Calculated properties

| crystal | space group | functional | remark | excess enthalpy over a mechanical mixture of I4/mmm LaLu$_2$Ga$_2$ and I4/mmm LaZr$_2$Ga$_2$ [meV/atom] |
|---|---|---|---|---|
| La$_2$LuZr$_3$Ga$_4$ | C222, orthorhombic | LDA | doubtful: it includes the strain energy of another functional's geometry | 19.57 |